r2SCAN+U predicts that Ba3Ru2O7 (I4/mmm) has a formation energy per atom of -2.14 eV per atom.
r2SCAN+rVV10 predicts that PdSb7Te16F48 (P1) has a formation energy per atom of -1.92 eV per atom.
an optimally tuned hybrid with spin-orbit coupling predicts that Cu2HgSiS4 (Pmn21) has a calculated bandgap of 1.87 eV.
the study of a defect (r2SCAN, against HSE06's band edges) predicts that Pd on In's site in In2AlP3 (I-4m2) has a mid-gap defect formation energy in the most favourable chemical-potential limit of 2.14 eV and a mid-gap defect formation energy minimised over sites and allowed chemical potentials of 2.14 eV.
r2SCAN gives Mg2As2O7 (C2) a G-modulus of 54 GPa and a modulus of elasticity of 141 GPa.
PBEsol predicts that CaF2-type CoSi2 has a D_calc of 5.10 g cm⁻³, an E_compound − E_competing phases of -93 meV per atom and a total density of states (TDOS) at E_F of 0.33 per eV per atom. Measurements on it find a density of 4.95 g/cm³ (cubic).
r2SCAN gives MnPd2 (Pnma) a formation energy per atom of -0.46 eV per atom.
a hydrogen-like model (on r2SCAN's band mass) gives a Zr_Y center in YTa3N6 (P2_1/m) (remark: a hydrogen-like estimate) an ionisation energy of the defect's deepest level with respect to the nearer band edge (HSE06) of 0.00 eV and a HSE06 zirconium donor ionization energy of 0.00 eV.